Calculated properties

| Crystal | Symmetry | Case | Method | Remark | Result |
|---|---|---|---|---|---|
| CsLiGeF6 | P312, No. 149 | +1.5% biaxial strain in the (0001) plane | HISS | - | computed band gap 9.63 eV |
| strontium selenide (SrSe) | P63/mmc, No. 194 | - | PET-OMAD-S+D3(BJ) (machine-learned potential) | - | mean lattice thermal conductivity at 300 K 7.055 W/(m K); lattice thermal conductivity across the c axis at 300 K 6.753 W/(m K); lattice thermal conductivity along the c axis at 300 K 7.660 W/(m K); mean lattice thermal conductivity at 300 K with a single isotope of each element 7.281 W/(m K) |
| Ti2V | P-3m1 | - | OFR2 | - | volume 15.5 Å³ per atom |
| Ag2ZnIn | Cmmm, No. 65 | - | HSE06 | - | lowest optical phonon at the zone centre (negative if imaginary) 41.34 cm⁻¹ |
| LaPt4Pd | P-6m2, No. 187 | - | optB88-vdW | - | volume 19.1 Å³ per atom |
| zincite (zinc oxide) | - | -1% uniaxial strain along [11-20] | r2SCAN | - | mean transverse strain 0.365 % |
| ZrCuIn2 | P4/mmm | on the lattice of ZrAgIn2 | MACE-MPA-0 (machine-learned potential) | - | lowest optical phonon at the zone centre (negative if imaginary) -33.98 cm⁻¹ |
| In4AuSb5 | Imm2, No. 44 | - | PBEsol+D3 | - | density of states within about 0.2 eV of the Fermi level 0.471 states/eV per atom |
| Hf2NbAlC4 | Pmmm, No. 47 | - | optPBE-vdW | - | computed band gap 0.00 eV |
| Ta2WTi | Fm-3m, No. 225 | - | vdW-DF-cx | without LO-TO splitting | highest zone-center phonon frequency 232 cm⁻¹ |
| InAl3Sb4 | I-42m | +2% biaxial strain in the (100) plane | PET-OMAD-S (machine-learned potential) | - | volume 30.9 Å³ per atom |
| La2NiSn3 | Pmm2, No. 25 | - | BEEF-vdW | - | formation energy -0.60 eV per atom |